First-principles data

- Zn2CuY3 [P4/mmm]: PET-OMAD-S (machine-learned potential) elastic stiffness coefficient c44 40.05 GPa, isotropic Poisson ratio (VRH) 0.289, isotropic aggregate VP 4.180 km/s, aggregate shear-wave velocity VS 2.277 km/s, elastic Debye temperature θD 272.9 K
- Zr2Se [P63/mmc], sulfur dopant on a selenium site, site fraction 1/8: HSE06 electronic density of states near the Fermi level (within about 0.4 eV) 0.447 states/eV per atom